First-principles data

Cd₂SO in Pmc2₁ by HSE06 -> theoretical bandgap 1.4 eV
scheelite-type ZrGeO₄ by TASK -> theoretical bandgap 5.4 eV
OsIr₃ in Cmmm by LDA -> electronic density of states near the Fermi level (within about 0.2 eV) 0.812 states/eV per atom, mean Fermi speed 6.886 10⁵ m/s
SrCaMgAsBi in Cmc2₁ by LDA (remark: without LO-TO splitting) -> highest optical phonon frequency at Γ 270 cm⁻¹